Within r2SCAN meta-GGA, an extra Mg atom in hydrogenated amorphous silicon carbide (SiC:H) with 42% H (q = +1, midgap Fermi level, mean over the most stable site in each supercell) (remark: not checked against measurements; the glass is a bond-switching model; charge or spin leaves the guest in some cells) is found to have a solution energy relative to bulk Mg of 2.06 eV and a solution energy relative to a free magnesium atom of 0.35 eV.

rhodium deposition via Rh(CH2CHCH2)3(g) + 9 HCOOH(g) → Rh(s) + 18 CO(g) + 33/2 H2(g) was studied in CCSD(T) with measured sublimation enthalpies, where its ΔH_298K for the reaction equals 11.71 eV.

Within rev-vdW-DF2, the (131) facet of ZrSi2 (zirconium disilicide) in Cmcm (outer planes as cut: Zr/Si/Si/Zr at depths of 0.0/0.1/1.9/2.0 Å, axes: 3.7 × 14.8 × 3.7 Å) (remark: not checked against measurements) is found to have a WF of 3.60 eV. Measurements on ZrSi2 (Cmcm) find a work function of 3.9 eV (approximate mid-value of reported values).

Within ωB97M-V/C-PCM//B3LYP-D4, the attack by the O atom of aqueous NH2OH on In2O3 (modeled by the In(OH)2(H2O)-OIn(OH)2(H2O) cluster) with rupture of the In–O bond (with 3 extra explicit water molecules and 1 M etchant, route where the new group first attaches to the metal) (remark: this method missed its lab check; the metal has fewer neighbors than in many solids, so may react far more easily than its film; the metal may hold too few waters; ωB97M-V's barriers on metals are below measured ones; forms with a further bridge, which can be much lower, were left out) is found to have a maximum Gibbs energy rise from the reactants or any on- or off-path minimum to a later transition state at 25 °C of 70.6 kJ/mol and a log₁₀(k_TST/s⁻¹) per bond (25 °C, [etchant] = 1 M) of 0.4.

Within ωB97M-V//ωB97X-D3(BJ), gaseous SiMe3(OH) (name: hydroxytrimethylsilane) is found to have an energy change on structural relaxation of the cation after vertical ionization of -0.81 eV.

W on Ir(110) in pseudomorphic registry (2-monolayer film) was studied in r2SCAN+rVV10, where its surface work function equals 4.41 eV, its min. distance, first deposited layer to substrate iridium atoms equals 2.69 Å, its Bader partial charge per atom in the first layer equals 0.62 e, its abs(μ_spin) per atom (Hirshfeld, top layer) equals 0.21 Bohr magnetons and its surface d-band center vs. EF, top layer equals 0.06 eV.

Within r2SCAN-D4/SMD//B3LYP-D4 with no outer waters, the aqueous speciation reaction [Si(OH)4] + C6H6O = [Si(C6H5O)(OH)3] + H2O (ligand, in any protonation state: phenolate) (remark: not checked against measurements, and ωB97M-V/SMD's mean absolute error on binding constants is 8.1 log units) is found to have a log K at 25 °C of -4.0.

Within HSE06 on r2SCAN geometries, an O atom (bonded to 3 Ga; to 1 In and 2 Ga without the defect; 3.19 Å from the defect) at interstitial H (charge -1; as a hydroxyl; nearest metals Zn at 2.4 Å, In at 2.6 Å, In at 2.6 Å, Zn at 2.8 Å and In at 3.2 Å) in amorphous InGaZnO4 (remark: such values missed their lab check; a learned potential made the glass; it may ionize in a larger cell; metals trap two of the electrons, and in HSE06 such forms are almost never as stable as charge +1; includes a lasting rearrangement of the glass) is found to have an oxygen-17 quadrupolar coupling C_Q of 5.54 MHz.